First-principles data

1. Ba2Pd2SbAs in P-6m2: r²SCAN+rVV10 intraband plasma frequency 4.23 eV, Fermi-surface rms average of v_F 5.05 ×10⁵ m/s, product of electrical resistivity ρ and carrier mean free path λ 18.3 ×10⁻¹⁶ Ω m², lowest plasma frequency ω_p 0.79 eV, maximum plasma frequency 5.14 eV, electrical resistivity times electron mean free path (ρ·λ) for transport along the best axis 12.6 ×10⁻¹⁶ Ω m²